We ran r2SCAN on HSE06 geometries on Li on Al's site next to interstitial H in wurtzite AlN (space group P63mc) (charge +1, spin 1, about Cs symmetry, nucleus: N with 3 Al at 1.90 to 1.94 Å and 1 Li at 2.03 Å, with the most spin, mean of 2 alike) (remark: the ground state is unsure; in a test radical the isotropic part was over 25% off the all-electron value) and found that its isotropic hyperfine parameter A_iso of ¹⁴N is 19.6 MHz and its ¹⁴N dipolar HFCC A_dip (A∥ = A_iso + 2A_dip) is 16.5 MHz.
We ran PBEsol on r2SCAN+rVV10 geometries on a short-circuited Mo(110)/ZrO2(001)/Mo(110) capacitor with a polar Pca2_1 film (8 cation planes thick, bcc Mo strained to fit the film, abrupt single-domain model, polarization counted from cubic fluorite, with 1/2 H added for each outermost cation at its top interface, polarized away from the top interface) (remark: the same calculation in HSE06 missed its lab check) and found that its Φ_n (P pointing away from the interface) is 1.32 eV, its conduction-band offset from the electrode Fermi level (P toward the interface) is 1.18 eV, its hole barrier height for polarization directed away from the interface is 2.53 eV and its hole barrier height for polarization directed toward the interface is 2.67 eV.
When a Zn atom (bonded to 5 O; to 4 O without the defect; 3.55 Å from the defect) at an O vacancy holding one H (charge -1; as H on metal; the missing O was bonded to 1 In and 2 Ga; nearest metals Ga at 1.7 Å, Ga at 1.8 Å, In at 2.4 Å, Zn at 2.8 Å and Zn at 3.2 Å) in InGaZnO4 with an amorphous structure is calculated with r2SCAN meta-GGA (remark: not checked against measurements; a learned potential made the glass; metals trap two of the electrons, and in HSE06 such forms are almost never as stable as charge +1; without the cell's charged background, about 0.2 eV higher per unit of positive charge; with the core hole its sign may differ), the initial-state chemical shift of the Zn 1s binding energy from its mean in the defect-free film is 0.23 eV and the change in the atom's initial-state Zn 1s binding energy on introducing the defect is -0.14 eV.
We ran rev-vdW-DF2 on r2SCAN+rVV10 geometries on one triplet O2 molecule in amorphous-phase Y2O3 (at the bottleneck in one periodic cell, closest contact 2.12 Å between O of the gas and O of the glass, opening centred 1.78 Å from the nearest atom of the undisturbed structure) (remark: not checked against measurements; a learned potential made the glass; bonds of the glass change; the search can miss sites where the gas takes an electron or reacts; for the intact gas, which may also react with the glass; the gas reacts beyond the saddle; the gas is partly an ion, which semilocal DFT favours; some of the gas's spin passes to the glass; a lower path may be missing; counted from a lower form of the glass; the top is approximate, as no saddle converged) and found that its activation energy for diffusion, from the most stable site to the top of the easiest path through the glass is 2.78 eV.